First-principles data

FeCo (#65), -0.5% uniaxial strain along [001]; vdW-DF; D(E) averaged from about 0.2 eV below to about 0.2 eV above EF: 0.855 states/eV per atom; average Fermi velocity: 3.581 10⁵ m/s; spin polarisation in the vicinity of the Fermi level: -66.89 %; highest spin magnetic moment among all atomic sites: 2.567 μB; vs experiment: unstrained Fe0.5Co0.5 (alloy): ordered moment 2.9 μB (for Fe, neutron diffraction)
RhHfGe (#189); PBEsol; D(E) averaged from about 0.2 eV below to about 0.2 eV above EF: 0.653 states/eV per atom